CuAu-I GaAlAs2, Ir_Ga, alloy with ordered site occupancies; r²SCAN (remark: this charge state isn't settled); Bader charge of the Ir atom (defect charge 0): -0.22 e; Bader charge of the Ir atom (defect charge -1): -0.24 e
Ga7AlAs8 (space group F-43m), Ir on Al's site, an ordered alloy; r²SCAN (remark: this charge state isn't settled); Bader charge of the Ir atom (defect charge -1): -0.34 e
InAlP2 (space group P-4m2, No. 115), Ir_Al; r²SCAN (remark: this charge state isn't settled); Bader charge of the Ir atom (defect charge 0): -0.15 e; Bader charge of the Ir atom (defect charge -1): -0.19 e; Bader charge of the Ir atom (defect charge -2): -0.28 e
Ge4Se3S (space group P-1, No. 2), Ir_Ge, ordered alloy, 2i site coordinated by 1 S and 2 Se, mean distance 2.53 Å; r²SCAN+rVV10; Bader charge of the Ir atom (defect charge +1): 0.11 e; Bader charge of the Ir atom (defect charge 0): 0.01 e; Bader charge of the Ir atom (defect charge -1): -0.11 e; Bader charge of the Ir atom (defect charge -2): -0.22 e; Bader charge of the Ir atom (defect charge -3): -0.35 e